{"formula": "Cd3S2Se", "sg": "P3m1", "case": "-3% equibiaxial strain in (0001)", "xc": "Stillinger-Weber (force field)", "energy relative to the unstrained cell [meV/atom]": 19.63, "mean in-plane stress, positive in tension [GPa]": -4.209}
{"formula": "Mg3SnSi2N6", "sg": "P31m", "case": "+1% biaxial strain in the (11-20) plane", "xc": "DFT (PBE)", "energy relative to the unstrained cell [meV/atom]": 1.945, "mean in-plane stress, positive in tension [GPa]": 2.691}
{"formula": "Pd3Co11", "sg": "P3m1", "case": "-2.4% equibiaxial strain in (0001)", "xc": "MACE-MPA-0 (machine-learned potential)", "energy relative to the unstrained cell [meV/atom]": 19.86, "mean in-plane stress, positive in tension [GPa]": -11.66}
{"formula": "TaLaBa2O6", "sg": "C2/m", "case": "+2% biaxial strain parallel to (001), zero out-of-plane strain", "xc": "DFT (PBEsol)", "energy relative to the unstrained cell [meV/atom]": 10.38, "mean in-plane stress, positive in tension [GPa]": 5.183}
{"formula": "Si3GeO8", "sg": "Pmmm", "case": "+1.5% [100] uniaxial strain, lateral dimensions fixed", "xc": "PET-OMat-S (machine-learned potential)", "energy relative to the unstrained cell [meV/atom]": 3.609, "uniaxial stress, positive in tension [GPa]": 8.936}
{"formula": "AlIn3P4", "sg": "R3m", "case": "+2% equibiaxial strain in (0001)", "xc": "PET-OMAD-S (machine-learned potential)", "energy relative to the unstrained cell [meV/atom]": 8.192, "mean in-plane stress, positive in tension [GPa]": 2.651}
{"formula": "NiPtFe6", "sg": "P4/mmm", "case": "under uniaxial strain of -1.5% in the [110] direction", "xc": "EAM (force field)", "remark": "doubtful: it relaxed to a cell whose proportions differ from the given one's by over 8%", "energy relative to the unstrained cell [meV/atom]": 0.941, "uniaxial stress, positive in tension [GPa]": -1.713}
{"formula": "hexagonal diamond Si", "case": "under uniaxial strain of -0.5% in the [1-100] direction", "xc": "DFT-LDA", "energy relative to the unstrained cell [meV/atom]": 0.270, "uniaxial stress, positive in tension [GPa]": -0.884}
{"formula": "Ru2PS2Br", "sg": "P21", "case": "+2.25% equibiaxial strain in (001)", "xc": "DFT-LDA", "remark": "doubtful", "energy relative to the unstrained cell [meV/atom]": 18.18}
{"formula": "Pb3S2Se", "sg": "I4/mmm", "case": "+1.6% equibiaxial strain in (001)", "xc": "SevenNet-l3i5 (machine-learned potential)", "energy relative to the unstrained cell [meV/atom]": 5.108, "mean in-plane stress, positive in tension [GPa]": 1.761}
{"formula": "ZnCd3Te2Se2", "sg": "Amm2", "case": "under uniaxial strain of -1.2% in the [001] direction", "xc": "PET-OMAD-S+D3(BJ) (machine-learned potential)", "energy relative to the unstrained cell [meV/atom]": 0.358, "uniaxial stress, positive in tension [GPa]": -0.310}
{"formula": "ilmenite NaSbO3", "sg": "R-3", "case": "+0.5% equibiaxial strain in (0001)", "xc": "DFT (PBEsol)", "energy relative to the unstrained cell [meV/atom]": 0.484, "mean in-plane stress, positive in tension [GPa]": 1.404}